Computed values

| crystal | space group | system | method | remark | result |
|---|---|---|---|---|---|
| beta-Ga$_{2}$O$_{3}$ | No. 12 | $\mathrm{Ca_{Ga}}$–$\mathrm{Li_{Ga}}$ complex, defect charge 0, S = 1/2, Ga positions (4 × O, d$_{avg}$ = 1.84 Å) and (6 × O, d$_{avg}$ = 2.00 Å), ~C1 point symmetry | PBEsol on HSE06 geometries | - | sum of Ca atomic spin populations 0.00 electrons; sum of Ga atomic spin populations 0.00 electrons; sum of Li atomic spin populations 0.00 electrons; sum of O atomic spin populations 1.00 electrons |
| monoclinic HfO$_{2}$ | - | $\mathrm{Ca_{Hf}}$–$\mathrm{Sn_{Hf}}$ complex, defect charge -1, electron spin 1/2, point symmetry ~C1 | PBEsol on HSE06 geometries | this charge is never the stable one | sum of Ca atomic spin populations 0.01 electrons; sum of Hf atomic spin populations -0.01 electrons; sum of O atomic spin populations 1.00 electrons; sum of Sn atomic spin populations -0.01 electrons |